First-principles data

* Au2GaZn (space group P6_3/mmc, hexagonal): DFT-r2SCAN mean atomic volume 17.4 Å³/atom
* O2Sc2Se (space group P-3m1, trigonal): EV93 electron effective mass 0.80 m_e